First-principles data

formula; system; functional; remark; result
F_O in amorphous Ga-Zn oxide (Ga:Zn = 1:2); EF at the conduction band edge, referenced to half the total energies of F2 and O2; HISS; "a learned potential made the glass; not checked against measurements; some of its traps are shallow in r2SCAN, and may ionise in a larger cell"; σ of the defect formation energy E^f over all sampled sites for q = -1 0.54 eV
O vacancy in amorphous Ga–Sn–Zn–O with a cation ratio Ga:Sn:Zn of 1:2:4; EF at the CBM, referenced to ½O2; HSE06 (relaxed in HSE06); "a learned potential made the glass; not checked against measurements"; σ of the defect formation energy E^f over all sampled sites for q = +2 0.87 eV
oxygen vacancy in amorphous In–W–O (In:W = 5:1); EF at the CBM, referenced to ½O2; HISS; "a learned potential made the glass; not checked against measurements; single trapped electrons weren't searched, and may be lower in hybrids"; σ of the defect formation energy E^f over all sampled sites for q = +2 0.70 eV